{"formula": "wurtzite ZnO", "sg": "P63mc", "case": "vacancy on O's site, charge +2, no free-carrier scattering, averaged over directions", "xc": "r2SCAN + T-matrix and Boltzmann transport", "remark": "this method missed its lab check on dopants that give free carriers; the defect's scattering is probably a little low; a lower structure may have been missed; this charge state may not be the stable one", "lattice thermal conductivity at 300 K (1e17 defects/cm³) [W/(m K)]": 48.0, "lattice thermal conductivity at 300 K (1e18 defects/cm³) [W/(m K)]": 47.3, "lattice thermal conductivity at 300 K (1e19 defects/cm³) [W/(m K)]": 42.6, "lattice thermal conductivity at 300 K (1e20 defects/cm³) [W/(m K)]": 27.4, "lattice thermal conductivity at 300 K (1e21 defects/cm³) [W/(m K)]": 10.4}
{"formula": "underdense amorphous InGaZnO4 of density 5.53 g/cm³", "case": "In atom (with a share of the trapped electrons; neighbours O at 2.12, 2.20 and 2.20 Å; nearest metal In at 2.88 Å; 5.23 Å from the defect) at interstitial H (charge -1; as a hydroxyl; nearest metals In at 2.5 Å, Ga at 2.5 Å, Ga at 2.6 Å, Zn at 2.6 Å and In at 3.1 Å)", "xc": "LAK on r2SCAN geometries", "remark": "such values missed their lab check, which had only other elements; a learned potential made the glass; metals trap two of the electrons, and in HSE06 such forms are almost never as stable as charge +1; includes a lasting rearrangement of the glass", "quadrupole coupling C_Q of ¹¹⁵In [MHz]": 401, "field-gradient asymmetry η": 0.68}
{"formula": "hexagonal lanthanum sesquioxide", "case": "La-site Mn (Mn_La), spin magnetic moments of 1 and 2 μB in charge states +3 and +2, respectively", "xc": "HSE06", "remark": "the spin is unsure; may be a broken-symmetry spin state; the host itself traps this carrier about as well", "transition level above valence band (+3/+2) [eV]": 0.49, "transition level below conduction band (+3/+2) [eV]": 4.75}
{"formula": "gaseous Li(OMe)", "xc": "PBE0-D3(BJ)", "dipole moment [D]": 5.28, "HOMO energy [eV]": -5.67, "calculated HOMO-LUMO gap [eV]": 4.67, "zero-point energy [kJ/mol]": 108.2, "standard entropy at 298 K [J/(mol K)]": 252, "harmonic wavenumber of the strongest infrared band [cm-1]": 1283}
{"formula": "clean (110) surface of NiAl", "case": "In atom (bonded to 3 Cl, and to Ni of the surface) of intact adsorbed InCl3, adsorbate coverage of 1.08 per nm²", "xc": "r2SCAN ΔSCF on r2SCAN+rVV10 geometries", "remark": "its lab check passed, but had no case like this; its calibration, in a metal, may not carry over", "core-level In 3d5/2 binding energy (from the Fermi level, calibrated to one measured line) [eV]": 444.47}
{"formula": "amorphous In-Ga-Zn-O (In:Ga:Zn = 4:1:1)", "case": "In atom (bonded to 6 O at 2.10 to 2.35 Å), undefected host, quenched structure no. 3", "xc": "LAK on r2SCAN geometries", "remark": "such values missed their lab check, which had only other elements; a learned potential made the glass", "quadrupole coupling C_Q of ¹¹⁵In [MHz]": 160}
{"formula": "the transition state of the gas-phase protolysis MoCl4 + CH3OH → Mo(CH3O)Cl3 + HCl", "case": "triplet path", "xc": "ωB97X-D3(BJ)", "Mo-Cl distance (breaking bond) [Å]": 2.60, "Mo-Cl Mayer bond order (breaking bond)": 0.51, "H-O distance (breaking bond) [Å]": 1.32, "H-O Mayer bond order (breaking bond)": 0.29, "Mo-O distance (forming bond) [Å]": 1.93, "Mo-O Mayer bond order (forming bond)": 0.74}
{"formula": "an isolated pair of neutral Mg and Br atoms", "case": "lowest electronic state found", "xc": "scalar-relativistic r2SCAN", "highest occupied orbital energy (0.2 Å apart) [eV]": -4.63, "highest occupied orbital energy (0.25 Å apart) [eV]": -3.90, "highest occupied orbital energy (0.3 Å apart) [eV]": -3.77, "highest occupied orbital energy (0.35 Å apart) [eV]": -3.32, "highest occupied orbital energy (0.4 Å apart) [eV]": -2.71, "highest occupied orbital energy (0.45 Å apart) [eV]": -2.31}
{"formula": "adsorbed Fe cluster of size n = 4 on Ru(0001)", "case": "minimum-energy surface-parallel geometry", "xc": "r2SCAN+rVV10", "remark": "the program warned about an electronic state; its magnetic state differs between methods", "shortest Fe-Fe distance within the cluster [Å]": 2.60, "shortest distance to a surface Ru atom [Å]": 2.43, "net Bader charge on the cluster [e]": 1.17, "net Hirshfeld spin moment on the cluster [μB]": 13.3, "adhesion energy against the free cluster frozen in this shape (positive if bound) [eV]": 12.40}
{"formula": "gas-phase ion-pair formation e⁻ + Cu(acac)(SMe2) → Cu(SMe2)⁺ + acac⁻ + e⁻", "case": "acac: acetylacetonato", "xc": "B2GP-PLYP-D3(BJ)//ωB97X-D3(BJ)", "remark": "not checked against measurements", "thermochemical threshold energy at 0 K [eV]": 7.16}
{"formula": "gas-phase dissociative electron attachment e⁻ + MoCl4(NEtMe) → MoCl3(NEtMe) + Cl⁻", "xc": "PBE0-D3(BJ)//ωB97X-D3(BJ)", "remark": "not checked against measurements", "thermochemical threshold energy at 0 K [eV]": -1.18}
{"formula": "otherwise H-covered Ge(001)-2×1", "case": "reaction CH3* + H* → CH4(g) (recombinative desorption) at the two atoms of one dimer (Ge-CH3 and Ge-H), 2.56 nm² cell", "xc": "HSE06-D3(BJ)//r2SCAN+rVV10", "remark": "not checked against measurements", "reaction energy (to the separated products) [eV]": 1.05, "reaction energy (to the adsorbed products, before desorption) [eV]": 0.85, "desorption energy of the gaseous product [eV]": 0.21}
{"formula": "free pair of neutral nitrogen and rhenium atoms", "case": "energies in the center-of-mass system, collision at zero impact parameter, lowest state found", "xc": "scalar-relativistic LDA", "remark": "not checked against measurements; lacks spin-orbit coupling, which matters here", "distance of closest approach (at 1 eV) [Å]": 1.264, "distance of closest approach (at 3 eV) [Å]": 1.236, "distance of closest approach (at 10 eV) [Å]": 1.161, "distance of closest approach (at 30 eV) [Å]": 1.033, "distance of closest approach (at 100 eV) [Å]": 0.846}
{"formula": "amorphous In-Ga-Zn-O (In:Ga:Zn = 1:3:6)", "case": "O atom (bonded to 1 Ga and 2 Zn at 1.85 to 1.94 Å) (the lower in coupling of 2 such), undefected host, quenched structure no. 3", "xc": "r2SCAN with semicore states", "remark": "such values missed their lab check; a learned potential made the glass", "quadrupole coupling C_Q of ¹⁷O [MHz]": 5.25}
{"formula": "gaseous SiMe(CF3)", "case": "name: methyl(trifluoromethyl)silicon", "xc": "r2SCAN-D4//ωB97X-D3(BJ)", "remark": "not checked against measurements", "vertical ionization energy [eV]": 9.06, "adiabatic ionization energy [eV]": 8.57, "vertical electron affinity [eV]": 1.37, "anion vertical detachment energy [eV]": 1.68}
{"formula": "loss of Cl⁻ from VCl3(NCO) on gas-phase electron attachment to leave neutral VCl2(NCO)", "xc": "PBE0-D3(BJ)//ωB97X-D3(BJ)", "remark": "not checked against measurements", "thermochemical threshold energy at 0 K [eV]": -0.44}
{"formula": "second transition state in the aqueous oxidation of the Ga-As bond of Ga(OH)2(H2O)-AsH2 (a cluster model of GaAs) by HO2⁻", "case": "3 further explicit waters, etchant at 1 mol/L, multistep oxidation; at this point: Ga-O forms", "xc": "ωB97M-V/SMD//B3LYP-D4", "Ga-As Wiberg bond order (bond to the leaving group)": 0.64, "intrinsic atomic orbital charge on the central Ga [e]": 1.10, "intrinsic atomic orbital charge on the leaving As [e]": 0.83, "Ga-O Wiberg bond order (forming bond)": 0.14}
{"formula": "low quartz (silicon(IV) oxide)", "case": "Cu-C pair (Cu_i–C_Si), charge 0, spin 1/2, about C2 symmetry, nucleus: O with 1 Si at 1.58 Å and 1 Cu at 1.78 Å, 1.78 Å from the atom with the most spin, mean of 2 alike", "xc": "HSE06", "net p spin on the atom (in its PAW sphere) [electrons]": 0.058}
{"formula": "SiO2/Si(110) interface", "case": "Si dangling bond (backed by three Si, a centre of the Pb family) near the interface, z = 1.0 Å into Si, with z = 0 at interface 1", "xc": "TASK", "remark": "one site in one model; shallow levels aren't counted", "stable charge with the Fermi level at the VBM of Si [e]": 0.00, "stable charge with the Fermi level at the CBM of Si [e]": -1}
{"formula": "Al6Re", "sg": "Cmcm", "case": "single-crystalline, (101) top surface, I ∥ [010], specularity parameter p = 0 at all surfaces", "xc": "r2SCAN + a Boltzmann size-effect model", "remark": "not checked against measurements; its bulk resistivity comes from a calculation that missed its lab check", "thin-film resistivity at 295 K (5 nm thick) [μΩ cm]": 62.2, "thin-film resistivity at 295 K (10 nm thick) [μΩ cm]": 51.0, "thin-film resistivity at 295 K (20 nm thick) [μΩ cm]": 45.2}
{"formula": "wurtzite aluminium nitride", "case": "interstitial Mo (Mo_i), charge state q = 0", "xc": "PBEsol", "remark": "from a small supercell, whose images affect the defect strongly", "distance from Mo to N (the 3 nearest N) [Å]": 2.19, "stretching force constant between Mo and N (the 3 nearest N) [eV/Å²]": 12.5, "distance from Mo to Al (the 3 nearest Al) [Å]": 2.26, "stretching force constant between Mo and Al (the 3 nearest Al) [eV/Å²]": 15.1, "distance from Mo to N (the 4th to 6th nearest N) [Å]": 2.31, "stretching force constant between Mo and N (the 4th to 6th nearest N) [eV/Å²]": 5.6}
{"formula": "monoclinic (P21/c) ZrO2 with Mg on 3.12% of the cation sites and compensating vacancies on 1.56% of the O sites", "case": "clamped to the polar phase's (001) plane at -3% biaxial strain, in its own lowest orientation, one quasi-random Zr31MgO63 cell", "xc": "HSE06 on r2SCAN+rVV10 geometries", "remark": "not checked against measurements", "calculated band gap (counting any defect levels) [eV]": 5.25}
{"formula": "amorphous Ta3N5", "case": "one H2O molecule", "xc": "r2SCAN on r2SCAN+rVV10 geometries", "remark": "not checked against measurements; a learned potential made the glass; for the intact gas, which may also react with the glass", "solution energy at the lowest site (from the free gas, negative if bound, median over 5 cells) [eV]": -0.31}
{"formula": "amorphous In-Ga-Zn-O (In:Ga:Zn = 2:1:1)", "case": "Zn atom (bonded to 4 O; 3.92 Å from the defect) at an O vacancy holding one H (charge +1; as H on metal; the missing O was bonded to 3 In and 1 Zn; nearest metals In at 1.9 Å, In at 2.5 Å, Zn at 2.6 Å, In at 2.7 Å and In at 3.3 Å)", "xc": "HSE06 on r2SCAN geometries", "remark": "such values missed their lab check; a learned potential made the glass; includes a lasting rearrangement of the glass", "quadrupole coupling C_Q of ⁶⁷Zn [MHz]": 25.3}
{"formula": "wurtzite AlN doped with 8.33% Lu on the cation sites", "case": "(0001) film, +1% biaxial strain, one Al44Lu4N48 SQS", "xc": "PBEsol", "remark": "not checked against measurements", "static permittivity perpendicular to c (at fixed strain)": 8.86, "static permittivity along c (at fixed strain)": 10.94}
{"formula": "gaseous GaF2", "case": "name: gallium difluoride", "xc": "ωB97M-V//ωB97X-D3(BJ)", "Ga 4s share of the orbital emptied by vertical ionization [%]": 54, "F 2p share of the orbital emptied by vertical ionization [%]": 26, "Ga 4p share of the orbital emptied by vertical ionization [%]": 14, "share of the orbital emptied by vertical ionization that lies outside the free atoms' occupied shells [%]": 6, "root-mean-square radius of the orbital emptied by vertical ionization [Å]": 1.6}
{"formula": "free pair of neutral cobalt and thallium atoms", "case": "lowest state identified, spin-unrestricted SCF", "xc": "scalar-relativistic r2SCAN", "expectation value of S² (0.35 Å apart)": 2.01, "expectation value of S² (0.4 Å apart)": 2.01, "expectation value of S² (0.45 Å apart)": 0.00, "expectation value of S² (0.5 Å apart)": 0.00, "expectation value of S² (0.6 Å apart)": 0.00, "expectation value of S² (0.7 Å apart)": 0.00}
{"formula": "4H-carborundum", "case": "O-N pair (O_i–N_i), most favourable atomic arrangement for each defect charge", "xc": "DD-r2SCAN", "remark": "not checked against measurements", "relaxation volume (charge -1, Fermi level at the valence band top) [Å³]": 17.0, "relaxation volume (charge -1, Fermi level at the conduction band bottom) [Å³]": 16.5, "slope of the formation energy with tensile biaxial strain in the (001) plane (charge -1, Fermi level at the valence band top) [meV/%]": -398, "slope of the formation energy with tensile strain under uniaxial stress along [100] (charge -1, Fermi level at the valence band top, minimum over orientations) [meV/%]": -196, "slope of the formation energy with tensile strain under uniaxial stress along [100] (charge -1, Fermi level at the valence band top, maximum over orientations) [meV/%]": -84}
{"formula": "InTaS2", "sg": "P-6m2", "case": "DFT-r2SCAN optimised crystal structure", "xc": "HSE06", "mean Fermi velocity [×10⁵ m/s]": 7.27}
{"formula": "cleavage of Rh(PF3)3* into Rh(PF3)2* and PF3* on MnP-type RhSi(011) terminated by Si (axis convention b < a < c)", "xc": "rev-vdW-DF2", "remark": "this method missed its lab check", "activation barrier from the adsorbed reactant [eV]": 0.69}
{"formula": "Rh2Si", "sg": "Pnma", "case": "(011) facet, outer planes as cut: Si2/Rh2/Rh2/Rh2 at depths of 0.0/0.1/1.1/1.4 Å, axes: 5.5 × 3.9 × 7.4 Å", "xc": "r2SCAN+rVV10//rev-vdW-DF2", "remark": "not checked against measurements", "work function [eV]": 4.78}
{"formula": "B- and P-doped silica glass with B:P:Si = 3:2:14 (simulated as Si28B6P4O75)", "case": "reaction P=O + HF → P(F)-OH of one molecule with one P=O bond, at one 1.45 Å bond picked as typical, with the attacked P bonded to O at 1.45, O at 1.54, O at 1.57 and O at 1.60 Å, and the double bond's O to 1 P, with the molecule beside it, before it reacts", "xc": "r2SCAN+rVV10", "remark": "the glass is a bond-switching model", "Bader charge of the attacked P [e]": 3.77, "Bader charge of the double bond's O [e]": -1.46, "Bader charge of the molecule's F [e]": -0.79, "Bader charge of the transferred H [e]": 0.74}